Computed values

Q: What does GGA-PBEsol give for Si2Ge3C [Imm2] (-0.5% biaxial strain in the (001) plane)?
A: The volume is 17.7 Å³/atom.

Task: estimate the r²SCAN result for Ru4GeSi3 [R3] (at 8 GPa) (remark: without LO-TO splitting).
Answer: highest zone-center phonon 453 cm-1

Q: What does MS1 give for YNi4Ga [Cmmm] (on the lattice of YNi4Si)?
A: The density of states within about 0.2 eV of the Fermi level is 0.520 states/eV per atom.

Task: estimate the RPA@r²SCAN result for Mg3CdB8 [P6/mmm].
Answer: formation energy -0.01 eV/atom

Experimentally, Mo2C (phase not stated) has a formation enthalpy of -10.9 kcal/mol (298 K).
Task: estimate the optB88-vdW result for trigonal Mo<sub>2</sub>C (dimolybdenum carbide) [P-3m1, no. 164].
Answer: formation energy -0.10 eV/atom

Q: What does PET-OMAD-S+D3(BJ) (machine-learned potential) give for zinc-blende indium antimonide [F-43m, no. 216] ((001) in-plane biaxial strain of +2%)?
A: The energy relative to the unstrained cell is 4.221 meV/atom and the mean in-plane stress, positive in tension is 1.071 GPa.

Task: estimate the GGA-PBEsol result for monoclinic Rb<sub>2</sub>Li<sub>2</sub>Cd<sub>2</sub>Se<sub>3</sub>S [C2, no. 5] (remark: without LO-TO splitting).
Answer: highest zone-center phonon 345 cm-1

Task: estimate the r²SCAN result for Zr2InN [P63/mmc] (+1.5% biaxial strain in the (0001) plane).
Answer: density of states within about 0.2 eV of the Fermi level 0.424 states/eV per atom, energy relative to the unstrained cell 5.977 meV/atom and mean in-plane stress, positive in tension 3.580 GPa

Q: What does GGA-PBEsol give for monoclinic AgAl<sub>5</sub> [P2/m, no. 10]?
A: The density of states within about 0.2 eV of the Fermi level is 0.362 states/eV per atom.

Task: estimate the DFT-LDA result for trigonal RbPbIrH<sub>6</sub> [P3m1, no. 156].
Answer: electron effective mass 0.76 m_e

Q: What does DFT-LDA give for rhombohedral V<sub>2</sub>CoC [R3m, no. 160]?
A: The density of states within about 0.2 eV of the Fermi level is 0.927 states/eV per atom, the mean Fermi velocity is 2.105 10⁵ m/s, the spin polarisation near the Fermi level is -6.65 % and the largest spin moment on one atom is 0.397 μB.

Q: What does PBEsol+DMFT give for trigonal YPd<sub>2</sub>ZnGa<sub>2</sub> [P-3m1, no. 164]?
A: The calculated band gap is 0.00 eV.

Q: What does rVV10 give for tetragonal NbF<sub>4</sub> (niobium tetrafluoride) [I4/mmm, no. 139] (uniaxial [100] strain of +1%)?
A: The lowest optical phonon at the zone centre (negative if imaginary) is 84.55 cm⁻¹.

Task: estimate the r²SCAN+D3(BJ) result for rhombohedral Sc<sub>2</sub>ZnSiO<sub>6</sub> [R3, no. 146].
Answer: electron effective mass 2.13 m_e

Task: estimate the r²SCAN+rVV10 result for monoclinic MgThI<sub>2</sub>Br<sub>4</sub> [C2/m, no. 12] (remark: doubtful: it includes the strain energy of another functional's geometry).
Answer: formation energy -1.87 eV/atom

Task: estimate the HSE result for tetragonal Cu<sub>2</sub>InGa [P4/mmm, no. 123] (lattice fixed to that of Ir<sub>2</sub>InGa).
Answer: density of states within about 0.2 eV of the Fermi level 0.255 states/eV per atom and mean Fermi velocity 11.71 10⁵ m/s

Q: What does r²SCAN give for rhombohedral Mo<sub>2</sub>Cr<sub>3</sub>Fe [R-3m, no. 166] (at a pressure of 12 GPa)?
A: The lowest optical phonon at the zone centre (negative if imaginary) is 142.3 cm⁻¹.

Q: What does r²SCAN+D3(BJ) give for monoclinic Hf<sub>2</sub>VS<sub>2</sub>Se<sub>3</sub>Te [Cm, no. 8]?
A: The magnetic moment is 0.14 μB/atom.

Q: What does HSE give for orthorhombic FeB (iron monoboride) [Cmcm, no. 63] ((001) in-plane biaxial strain of +2.4%) (remark: doubtful: the cells may be in different spin or electronic states, so their differences needn't come from the stated change)?
A: The lowest optical phonon at the zone centre (negative if imaginary) is 116.7 cm⁻¹.

Q: What does r²SCAN give for Al2S2Te [I41md]?
A: The density is 3.167 g/cm³, the lattice constant a is 7.112 Å and the mean distance from Al to its 4 nearest neighbours is 2.368 Å.

Task: estimate the r²SCAN result for Fe<sub>2</sub>PbO<sub>4</sub> spinel (remark: not the ground state).
Answer: density 6.978 g/cm³, mean distance to the nearest neighbour 2.104 Å, lattice constant a 9.000 Å and mean distance from the Fe site to its 6 nearest neighbours 2.074 Å

Q: What does r²SCAN+rVV10 give for CuAl2-type iron digermanide?
A: The magnetic moment is 0.56 μB/atom.

Q: What does PET-OMat-S (machine-learned potential) give for hexagonal SrBaNI [P-6m2, no. 187]?
A: The shear modulus (Hill average) is 20.16 GPa, the Young's modulus (Hill average) is 51.23 GPa, the elastic constant C11 is 64.60 GPa, the elastic constant C12 is 26.46 GPa, the elastic constant C13 is 20.05 GPa and the elastic constant C33 is 72.36 GPa.

Q: What does HSE give for triclinic KGaGeSe<sub>3</sub>S [P1, no. 1]?
A: The transverse speed of sound in a polycrystal is 1.800 km/s and the elastic Debye temperature is 193.1 K.

Q: What does mBEEF give for trigonal Zr<sub>3</sub>SeTe<sub>5</sub> [P3m1, no. 156] (remark: doubtful: it includes the strain energy of another functional's geometry)?
A: The formation energy is -1.04 eV/atom.

Q: What does PBEsol+SOC give for tetragonal MoCo<sub>2</sub>NiAl<sub>2</sub> [I4mm, no. 107]?
A: The density of states within about 0.4 eV of the Fermi level is 0.693 states/eV per atom, the largest spin moment on one atom is 0.379 μB and the largest orbital moment on one atom, in size is 0.021 μB.

Q: What does HSE give for SrAg2Y [Fm-3m]?
A: The elastic constant C44 is 19.11 GPa, the Poisson's ratio (Hill average) is 0.307, the longitudinal speed of sound in a polycrystal is 3.403 km/s, the transverse speed of sound in a polycrystal is 1.796 km/s and the elastic Debye temperature is 199.6 K.

Q: What does r²SCAN give for powellite (calcium molybdate) ((001) in-plane biaxial strain of -1%)?
A: The strain normal to the (001) plane is 0.781 %.

Task: estimate the vdW-DF-cx result for monoclinic La<sub>4</sub>Ti<sub>4</sub>SiGeO<sub>18</sub> [Cm, no. 8] (remark: doubtful: it includes the strain energy of another functional's geometry).
Answer: formation energy -3.29 eV/atom

Q: What does HSE give for hexagonal PtCuAl<sub>2</sub> [P-6m2, no. 187] (remark: without LO-TO splitting)?
A: The highest zone-center phonon is 345 cm-1.

Task: estimate the DD-RSH-CAM result for IBr3 [P-1] (at 3 GPa).
Answer: calculated band gap 2.04 eV

Q: What does GGA-PBEsol give for orthorhombic Rb<sub>2</sub>K<sub>2</sub>SeS [Pmn2<sub>1</sub>, no. 31] ((010) in-plane biaxial strain of +1%)?
A: The calculated smallest direct gap is 2.090 eV.